Computed values

With HSE06 hybrid DFT, we obtain for a neutral Nb vacancy (site 5 of 5) in TaNb14Rh [P4/mmm] (32-atom cell, from the pure elements) (remark: doubtful: it includes the strain energy of another functional's geometry) a formation energy of 3.24 eV.
With HSE06 hybrid DFT, we obtain for a neutral Zn vacancy (site 2 of 2) in Ti12AgZn3 [P4/mmm] (32-atom cell, from the pure elements) (remark: doubtful: it includes the strain energy of another functional's geometry) a formation energy of 3.53 eV.
Calculations on a neutral vacancy on the Rh sublattice (V_Rh) in orthorhombic AgRhSnS4 [Imma] (28-atom supercell, referenced to the pure elements) with DFT-LDA yield a formation energy of 4.42 eV.
With r2SCAN+rVV10+SOC, we obtain for neutral H at an interstitial site (H_i) in tetragonal Pt4Au5 [I4/mmm] (27-atom simulation cell, Pt-rich chemical potentials) (remark: doubtful: it includes the strain energy of another functional's geometry) a formation energy of 0.29 eV.
Calculations on a neutral vacancy on the Te sublattice (V_Te) (site 1 of 2) in rhombohedral CsCrTe2 [R3m] (28-atom supercell, referenced to the pure elements) with HSE06 hybrid DFT (remark: doubtful: it includes the strain energy of another functional's geometry) yield a formation energy of 1.85 eV.
With OFR2, we obtain for a neutral Bi vacancy in InSnBi [P3m1] (27-atom cell, from the pure elements) (remark: doubtful: it includes the strain energy of another functional's geometry) a formation energy of -0.19 eV.
Calculations on a neutral Ga-on-Mg antisite defect (Ga_Mg) (next to 8 Au, 2 Ga and 4 Mg) in monoclinic Mg5Au6Ga [C2/m] (24-atom supercell, referenced to the pure elements) with r2SCAN meta-GGA yield a formation energy of 1.10 eV.
With r2SCAN+D3(BJ)-ATM, we obtain for a neutral P vacancy (next to 1 Al and 3 In) in In5Al3P3As5 [Pm] (32-atom cell, from the pure elements) (remark: doubtful: it includes the strain energy of another functional's geometry) a formation energy of 2.85 eV.
With rev-vdW-DF2, we obtain for a neutral Se interstitial in Cd8Se7Te [Pm] (32-atom cell, from the pure elements) (remark: doubtful: it includes the strain energy of another functional's geometry) a formation energy of 1.40 eV.
With DFT (PBEsol), we obtain for neutral N at an interstitial site (N_i) in tetragonal Zr3Co2Zn [P4/mmm] (24-atom supercell, referenced to the pure elements) a formation energy of -2.95 eV.
With PET-MAD-S 1.6 (machine-learned potential), we obtain for a neutral In vacancy (6-fold site) in SnGeIn4Se8 [R3m] (28-atom cell, from the pure elements) a formation energy of 1.60 eV.
With PET-OMAD-S (machine-learned potential), we obtain for neutral C at an interstitial site (C_i) in rhombohedral Pd3NiSb8 [R-3] (24-atom supercell, referenced to the pure elements) a formation energy of 3.46 eV.
Calculations on a neutral Cu-on-Ir antisite defect (Cu_Ir) in tetragonal IrAgCu6 [P4/mmm] (32-atom supercell, referenced to the pure elements) with DFT-LDA (remark: doubtful: it includes the strain energy of another functional's geometry) yield a formation energy of -0.53 eV.
Calculations on neutral H at an interstitial site (H_i) in cubic ScWF6 [Fm-3m] (32-atom supercell, referenced to the pure elements) with mBEEF (remark: doubtful: it includes the strain energy of another functional's geometry) yield a formation energy of 2.05 eV.
With r2SCAN meta-GGA, we obtain for a neutral vacancy on the S sublattice (V_S) (next to 2 Ag and 2 Ti) in rhombohedral Ti3Ag3S8 [R-3m] (28-atom supercell, referenced to the pure elements) a formation energy of 1.38 eV.
With HSE06 hybrid DFT, we obtain for a neutral Mo-on-Nb antisite defect (Mo_Nb) in orthorhombic NbMo5PtAg [Pmm2] (32-atom supercell, referenced to the pure elements) (remark: doubtful: it includes the strain energy of another functional's geometry) a formation energy of 0.54 eV.
With SOGGA, we obtain for a neutral vacancy on the Sb sublattice (V_Sb) (site 5 of 5) in monoclinic In6GaAs2Sb5 [Cm] (42-atom supercell, referenced to the pure elements) (remark: doubtful: it includes the strain energy of another functional's geometry) a formation energy of 2.08 eV.
Calculations on a neutral vacancy on the Hf sublattice (V_Hf) (next to 3 C and 3 N) in rhombohedral Hf8C5N3 [R-3m] (32-atom supercell, referenced to the pure elements) with HSE06 hybrid DFT (remark: doubtful: it includes the strain energy of another functional's geometry) yield a formation energy of 5.95 eV.
With DFT (PBEsol), we obtain for a neutral vacancy on the P sublattice (V_P) (site 4 of 4) in rhombohedral ordered In0.2Al0.8P0.8Sb0.2 [R3m] (40-atom supercell, referenced to the pure elements) (remark: doubtful) a formation energy of 3.12 eV.
With PET-MAD-S 1.6 (machine-learned potential), we obtain for a neutral Ge self-interstitial (Ge_i) in monoclinic ordered Ge0.125Si0.875 [P2/c] (32-atom simulation cell, Si-rich chemical potentials) a formation energy of 4.38 eV.
With r2SCAN+D3(BJ)-ATM, we obtain for a neutral vacancy on the Si sublattice (V_Si) (site 5 of 5) in monoclinic Ti3Si5C8 [Pm] (32-atom supercell, referenced to the pure elements) (remark: doubtful: the cell, or its vacuum, may be too small for this result) a formation energy of 6.60 eV.
With DFT (PBEsol), we obtain for a neutral vacancy on the Sr sublattice (V_Sr) in tetragonal SrPdSb [I41md] (30-atom supercell, referenced to the pure elements) a formation energy of 3.96 eV.
Calculations on a neutral S vacancy (site 2 of 4) in HfSnS4 [P-3m1] (36-atom cell, from the pure elements) with r2SCAN+D3(BJ) yield a formation energy of 4.56 eV.
With HSE06 hybrid DFT, we obtain for a neutral Ru vacancy in Nb2MoRu [Fm-3m] (32-atom cell, from the pure elements) (remark: doubtful: it includes the strain energy of another functional's geometry) a formation energy of 3.88 eV.
With MACE-MPA-0 (machine-learned potential), we obtain for a neutral Zn vacancy (site 1 of 4) in Zn4S3Te [R3m] (32-atom cell, from the pure elements) a formation energy of 2.09 eV.
Calculations on a neutral Y-on-Sc antisite in YScAs2O8 [I-4m2] (48-atom cell, from the pure elements) with AM05 (remark: doubtful: it includes the strain energy of another functional's geometry) yield a formation energy of -0.95 eV.
With SevenNet-l3i5 (machine-learned potential), we obtain for a neutral Hf-on-Ta antisite defect (Hf_Ta) (site 2 of 5) in monoclinic HfTa7C8 [P2/m] (32-atom supercell, referenced to the pure elements) a formation energy of -1.11 eV.
With HSE06 hybrid DFT, we obtain for a neutral Ag vacancy (site 1 of 5) in Ag12InAl3 [P4/mmm] (32-atom cell, from the pure elements) (remark: doubtful: it includes the strain energy of another functional's geometry) a formation energy of 0.52 eV.
With DFT (PBEsol), we obtain for a neutral vacancy on the P sublattice (V_P) (site 3 of 5) in monoclinic Mo8P5 [Pm] (26-atom simulation cell, Mo-rich chemical potentials) a formation energy of 1.77 eV.
With r2SCAN meta-GGA, we obtain for a neutral Mg-on-P antisite in BaMg2P2 [I4/mmm] (45-atom cell, from the pure elements) a formation energy of 4.63 eV.
With PET-MAD-S 1.6 (machine-learned potential), we obtain for a neutral Ge-on-Te antisite defect (Ge_Te) (site 2 of 3) in monoclinic ordered GeSe0.25Te0.75 [Cm] (32-atom supercell, referenced to the pure elements) a formation energy of 1.36 eV.
Calculations on a neutral Ag vacancy (next to 12 Ag) in Ag7Al [C2/m] (32-atom cell, Ag-rich) with r2SCAN+D3(BJ) yield a formation energy of 1.04 eV.